Calculated properties

stannite CZGS (I-42m, no. 121) by r²SCAN -> single-crystal elastic constant C11 114 GPa, single-crystal elastic constant C12 69.5 GPa, single-crystal elastic constant C13 68.2 GPa, single-crystal elastic constant C33 114 GPa, single-crystal elastic constant C44 51.4 GPa, single-crystal elastic constant C66 51.5 GPa